Calculated properties

r2SCAN run on Cs2Sr4BiSbO10 (C2/m, No. 12) finished: onset of strong absorption (10 per μm) = 3.116 eV, reflectance at 589 nm = 12.05 %, refractive index at 589 nm = 2.063, extinction coefficient at 589 nm = 0.000, refractive index at 193 nm = 1.870, extinction coefficient at 193 nm = 0.690
r2SCAN run on CaCuPtO4 (Imma) finished: onset of strong absorption (10 per μm) = 2.145 eV, reflectance at 589 nm = 23.11 %, refractive index at 589 nm = 2.788, extinction coefficient at 589 nm = 0.393, refractive index at 193 nm = 2.164, extinction coefficient at 193 nm = 1.399